{"compound": "Ti3Rh2Pd3", "space_group": "P-62m", "method": "r²SCAN", "Vzz(Pd) [×10²¹ V/m²]": -3.83, "EFG asymmetry (Pd)": 0.08, "unsigned quadrupole coupling constant (QCC) of Pd [MHz]": 61.1, "max. NQR freq. (Pd) [MHz]": 18.3}